First-principles data

Within MACE-MPA-0 (machine-learned potential), Th2AsO2I (P4mm, no. 99) is found to have a wavenumber of the lowest-lying optical phonon at the Brillouin zone centre (negative if imaginary) of 60.77 cm-1. Within PET-OMat-S (machine-learned potential), CaMnF2I2 (R-3m, no. 166) is found to have a wavenumber of the lowest-lying optical phonon at the Brillouin zone centre (negative if imaginary) of -91.94 cm-1. Within PBE, vacancy-ordered double perovskite Cs2SnCl6 (Fm-3m) is found to have a wavenumber of the lowest-lying optical phonon at the Brillouin zone centre (negative if imaginary) of 40.96 cm-1. Within PBE, a two-dimensional structure of BiSbSeTe2 (+0.8% in-plane uniaxial strain perpendicular to the shortest lattice vector) is found to have a wavenumber of the lowest-lying optical phonon at the Brillouin zone centre (negative if imaginary) of 37.54 cm-1. Within PBE, rock-salt InN ([001] axis strained uniaxially by -1.6%) is found to have a wavenumber of the lowest-lying optical phonon at the Brillouin zone centre (negative if imaginary) of 227.7 cm-1. Within PBE, Si3GeSn2 (I-4m2, no. 119) (under 3 GPa) is found to have a wavenumber of the lowest-lying optical phonon at the Brillouin zone centre (negative if imaginary) of 60.83 cm-1. Within PBE+D3, In3AlNAs3 (P3m1, no. 156) is found to have a wavenumber of the lowest-lying optical phonon at the Brillouin zone centre (negative if imaginary) of 30.53 cm-1. Sc2GaN3 (P-3m1) was studied in PBEsol, where its wavenumber of the lowest-lying optical phonon at the Brillouin zone centre (negative if imaginary) equals 119.3 cm-1 and its mean clamped-ion dielectric constant equals 9.710. Within PET-MAD-S 1.6 (machine-learned potential), Nb3CN2 (C2/m) is found to have a wavenumber of the lowest-lying optical phonon at the Brillouin zone centre (negative if imaginary) of -88.97 cm-1. Within PBEsol, Pb2ZnS2Se (P3m1, no. 156) is found to have a wavenumber of the lowest-lying optical phonon at the Brillouin zone centre (negative if imaginary) of 40.91 cm-1. potassium lanthanum hafnium oxide (KLaHf2O6) (P4/mmm, no. 123) was studied in PBEsol, where its wavenumber of the lowest-lying optical phonon at the Brillouin zone centre (negative if imaginary) equals -58.57 cm-1. platinum zinc silicide (PtZnSi2) (P-3m1, no. 164) was studied in SevenNet-0 (machine-learned potential), where its wavenumber of the lowest-lying optical phonon at the Brillouin zone centre (negative if imaginary) equals -55.61 cm-1. Within PBEsol, yttrium gallium nitride (Y5GaN6) (P-6m2, no. 187) is found to have a wavenumber of the lowest-lying optical phonon at the Brillouin zone centre (negative if imaginary) of 13.37 cm-1. Within PBEsol, In2PAs (P3m1, no. 156) is found to have a wavenumber of the lowest-lying optical phonon at the Brillouin zone centre (negative if imaginary) of 28.98 cm-1. Within PET-OMat-S (machine-learned potential), AgZr2 (I4/mmm) is found to have a wavenumber of the lowest-lying optical phonon at the Brillouin zone centre (negative if imaginary) of 111.0 cm-1. lead niobium tin oxide (Pb2NbSnO6) (P4/mmm, no. 123) was studied in SevenNet-l3i5 (machine-learned potential), where its wavenumber of the lowest-lying optical phonon at the Brillouin zone centre (negative if imaginary) equals -67.01 cm-1.